{"compound": "wolframite-type magnesium molybdate", "system": "(110) facet, 10.9 Å thick film", "method": "r2SCAN", "CBM depth below vacuum [eV]": 4.6}
{"compound": "nickel disulfide", "space_group": "P21/c, no. 14", "system": "2D sheet, thickness of 4 layers", "method": "rVV10", "CBM depth below vacuum [eV]": 4.8}
{"compound": "BaCaAsF", "space_group": "P4/nmm, no. 129", "system": "(101) facet, 8.4 Å thick film", "method": "PBEsol", "remark": "doubtful: the cells may differ in a second way, such as a distortion that only some of them made, so their differences needn't come from the stated change", "CBM depth below vacuum [eV]": 2.1}
{"compound": "ScNbO4", "space_group": "C2/c", "system": "(010) surface, 10.5 Å film", "method": "WC", "remark": "doubtful: the cells may differ in a second way, such as a distortion that only some of them made, so their differences needn't come from the stated change", "CBM depth below vacuum [eV]": 3.0}
{"compound": "MnSn4Te5", "space_group": "I4, no. 79", "system": "(110) facet, 6.9 Å thick film", "method": "r2SCAN", "remark": "not the ground state", "CBM depth below vacuum [eV]": 3.5}
{"compound": "Zn3SSeTe", "space_group": "Imm2, no. 44", "system": "(100) facet, 8.1 Å thick film", "method": "rSCAN", "CBM depth below vacuum [eV]": 3.6}
{"compound": "Ga2AlSb3", "space_group": "P63mc, no. 186", "system": "(10-10) facet, 7.5 Å thick film", "method": "r2SCAN", "CBM depth below vacuum [eV]": 4.0}
{"compound": "SrCaHgAs2", "space_group": "Cmc21, no. 36", "system": "(110) facet, 12.7 Å thick film", "method": "SG4", "CBM depth below vacuum [eV]": 2.4}
{"compound": "RhAlCl6", "system": "cobalt substitutional on rhodium (Co_Rh) in a sheet, sublattice concentration 1/4", "method": "HSE06", "CBM depth below vacuum [eV]": 4.9}
{"compound": "Cs4CrTe4", "space_group": "I-42m, no. 121", "system": "(110) facet, 15.9 Å thick film", "method": "BEEF-vdW", "CBM depth below vacuum [eV]": 3.1}
{"compound": "FrRb4H5", "space_group": "Immm, no. 71", "system": "(100) facet, 8.5 Å thick film", "method": "r2SCAN", "CBM depth below vacuum [eV]": 0.5}
{"compound": "Ba2Ag2S2Se", "space_group": "C2/m", "system": "(001) surface, 11.9 Å film", "method": "rev-vdW-DF2", "CBM depth below vacuum [eV]": 3.4}